Compound; Method; Shortest bond from adsorbate C to surface Ru [Å]; Shortest bond from adsorbate N to surface Ru [Å]; Longest C-C bond length within the adsorbate [Å]; C-N bond length within the adsorbate [Å]
CH3C(C)(CH3)NH2 adsorbed on the Ru(0001) surface; rev-vdW-DF2; 1.99; 2.20; 1.53; 1.51